Simulation summary

Q: What does rev-vdW-DF2 give for Ge4SSe3 (Pmc21)?
A: The ΔEf is -0.28 eV per atom.

Task: estimate the r2SCAN result for a Se(As) center (site 4 of 4) in GaAlAs2 (P1) (1 out of 16).
Answer: a-axis lattice constant 4.050 angstrom, lattice constant b 6.935 angstrom, c 6.943 angstrom, avg. dopant–NN distance (4 neighbors) 2.555 angstrom and lattice volume change on a per-atom basis 0.877 %

Task: estimate the HSE06@PBE result for the (010) surface plane of Mg2ZnO3 (C2/m) (4.5-Å-thick slab).
Answer: calculated direct gap Eg,dir 2.492 eV

Q: What does PET-OMAD-S (machine-learned potential) give for La2LiAg3 (R-3m)?
A: The mean atomic volume is 22.0 A^3/atom.